Calculated properties

Compound; Symmetry; System; Functional; Remark; Result
BrOPr; P4/nmm; native O interstitial, under the most favorable growth conditions for the defect; r2SCAN+rVV10 with HSE06 band edges; further charges may be stable; "formation energy with Fermi level at valence band top (charge +2) 1.79 eV; formation energy with Fermi level at valence band top (charge +1) 2.03 eV; formation energy with Fermi level at valence band top (charge 0) 2.21 eV; formation energy with Fermi level at valence band top (charge -1) 5.07 eV; formation energy with Fermi level at valence band top (charge -2) 8.38 eV"
Cu₃NbS₂Se₂; Cmm2; Co substitutional on Nb, under the most favorable growth conditions for the defect; r2SCAN with HSE06 band edges; -; "formation energy with Fermi level at valence band top (charge +1) 0.51 eV; formation energy with Fermi level at valence band top (charge 0) 0.83 eV; formation energy with Fermi level at valence band top (charge -1) 1.93 eV; formation energy with Fermi level at valence band top (charge -2) 4.12 eV; formation energy with Fermi level at valence band top (charge -3) 7.03 eV"
InAlSb2; P-4m2; In vacancy; r2SCAN+rVV10 with HSE06 band edges; -; "transition level above valence band (-1/-2) 0.33 eV; transition level below conduction band (-1/-2) 0.93 eV; transition level above valence band (-2/-3) 0.81 eV; transition level below conduction band (-2/-3) 0.45 eV"
scheelite-type BaMoO₄; I4₁/a; Y substitutional on Ba; r2SCAN with HSE06 band edges; further charges may be stable; "zero phonon line (hole capture at charge 0) 4.29 eV; relaxation energy (hole capture at charge 0) 1.03 eV; mean phonon energy (hole capture at charge 0) 78 meV; lower bound on the Huang Rhys factor (hole capture at charge 0) 13.2; classical barrier to nonradiative capture (hole capture at charge 0) 2.58 eV; emission peak if radiative (hole capture at charge 0) 3.26 eV"